Computed values

crystal & system & method & remark & result \\
\hline
non-crystalline InGaZnO₄ & O atom (of a hydroxyl; neighbours Ga at 2.08 Å (which has 5 O), Zn at 2.11 Å (4 O), In at 2.19 Å (5 O); H at 0.973 Å; 0.97 Å from the defect) at an O vacancy holding two H (charge +2; as one H on metal and a hydroxyl; the missing O was bonded to 2 In and 1 Ga; nearest metals Ga at 1.8 Å, In at 2.1 Å, In at 3.0 Å, Ga at 3.7 Å and Ga at 3.7 Å) & LAK on r2SCAN geometries & such values missed their lab check; a learned potential made the glass & oxygen-17 quadrupolar coupling C_Q -6.19 MHz; asymmetry parameter of the nuclear quadrupole interaction 0.43 \\
amorphous indium gallium oxide with an atomic In:Ga ratio of 1:1 & O atom (bonded to 1 In and 2 Ga at 1.86 to 2.19 Å), quenched structure 1, no defects & HSE06 on r2SCAN geometries & such values missed their lab check; a learned potential made the glass & oxygen-17 quadrupolar coupling C_Q 5.38 MHz \\
amorphous In-Ga-Zn oxide (In:Ga:Zn = 3:1:1) & O atom (bonded to 1 In and 2 Ga; 3.01 Å from the defect) at interstitial H (charge +1; as a hydroxyl; nearest metals Ga at 2.4 Å, Zn at 2.7 Å, Zn at 2.8 Å, Zn at 2.9 Å and Ga at 3.0 Å) & r²SCAN & such values missed their lab check; a learned potential made the glass & oxygen-17 quadrupolar coupling C_Q 5.84 MHz; asymmetry parameter of the nuclear quadrupole interaction 0.64 \\
amorphous In-Ga-Zn-O (In:Ga:Zn = 1:2:1) & O atom (bonded to 2 In and 1 Ga; 3.04 Å from the defect) at an O vacancy holding one H (charge +1; as H on metal; the missing O was bonded to 2 In and 1 Ga; nearest metals In at 2.0 Å, In at 2.1 Å, Ga at 3.0 Å, In at 3.3 Å and Zn at 3.3 Å) & LAK on r2SCAN geometries & such values missed their lab check; a learned potential made the glass & oxygen-17 quadrupolar coupling C_Q 4.97 MHz \\